Calculated properties

Task: estimate the DFT-PBE result for SnAgIn2 [P-3m1] (at the lattice parameters of In2CuSn).
Answer: mean distance to the nearest neighbour 2.952 Å and mean distance from the Ag site to its 6 nearest neighbours 2.884 Å

Task: estimate the DFT-PBE result for Al5Cu3Pt2 [P4/mmm] ((001) in-plane biaxial strain of +1.5%, no out-of-plane cell relaxation).
Answer: mean distance to the nearest neighbour 2.647 Å, shortest distance from Pt to its first shell of neighbours 2.660 Å and longest distance from Pt to its first shell of neighbours 3.190 Å